First-principles data

single Nb adatom on free-standing monolayer h-BN with a six-atom ring vacancy, landing site, 66 atoms in the sheet supercell / HSE06+rVV10 on r2SCAN+rVV10 geometries / top filled electronic level, measured from the vacuum level on the side where the atom sits -5.60 eV / LUMO level, with the atom-side vacuum level as zero -3.16 eV